Calculated properties

Crystal; Symmetry; System; Method; Formation energy [eV/atom]
ZrSn2Se3S3; -; sheet; PBEsol; -0.69
TaTiSi₄; No. 22; -; PBEsol; -0.63
Pt₂SnS₂Se₄; -; 2D form; PBEsol; -0.41
Nb₃TaO₁₀; No. 6; -; PBE; -2.67